Calculations on pristine hexagonal-phase La2O3(0001) slab after HBr adsorption at 3.3 per nm² (1.20 nm² cell) with HSE06//r2SCAN+rVV10 (remark: a rebuilt layer, which a real surface needn't reach) yield a highest occupied level of the slab's upper half (relative to vacuum) of -7.00 eV and a lowest unoccupied level of the slab's upper half (relative to vacuum) of -2.00 eV.